Calculated properties

* T-phase (P42/nmc) HfO<sub>2</sub> (001) film with 8 layers of metal ions and vacuum on both sides, indexed on a 3.6 × 3.6 × 5.2 Å cell, with 2 H2O taken up on each face per 25 Å² cell: HSE06 on r2SCAN+rVV10 geometries (remark: not checked against measurements; it may have no barrier to the lower form; sensitive to the arrangement of H; only metastable) magnitude of the vacuum-level step across the film 0.00 eV, ΔIP vs. bare film (bulk VBM reference, mean of both surfaces) -1.63 eV
* T-phase (P42/nmc) ZrO<sub>2</sub> (112) film with 8 layers of metal ions and vacuum on both sides, indexed on a 3.6 × 3.6 × 5.2 Å cell, with 1 HCl taken up on each face per 37 Å² cell: r2SCAN+rVV10 (remark: not checked against measurements; it may have no barrier to the lower form; sensitive to the arrangement of H; only metastable) magnitude of the vacuum-level step across the film 0.24 eV, ΔIP vs. bare film (bulk VBM reference, mean of both surfaces) 2.48 eV
* a free-standing (010) film of 6 cation layers cut from polar orthorhombic (Pca21) Hf0.5Zr0.5O2, polar axis c, Hf and Zr in alternate planes, with 1 NH3 taken up on each face per 27 Å² cell: HSE06 on r2SCAN+rVV10 geometries (remark: not checked against measurements; sensitive to the arrangement of H) magnitude of the vacuum-level step across the film 0.00 eV, ΔIP vs. bare film (bulk VBM reference, mean of both surfaces) -2.09 eV
* 4-cation-layer rutile (P42/mnm) TiO<sub>2</sub>(110) slab in vacuum, 2×1 cell, with 1 NH3 taken up on each face per 38 Å² cell: r2SCAN+rVV10 (remark: not checked against measurements; sensitive to the arrangement of H) magnitude of the vacuum-level step across the film 0.00 eV, ΔIP vs. bare film (bulk VBM reference, mean of both surfaces) -1.88 eV